Na1 O5 V2 (Pmmn, No. 59), Pmmn before relaxation by PBE+U → largest spin moment on one atom 0.645 μB
La2 O6 Sc1 Ti1 (P4/mmm, No. 123), under 4.5 GPa pressure by GGA-PBE (remark: doubtful) → largest spin moment on one atom 0.182 μB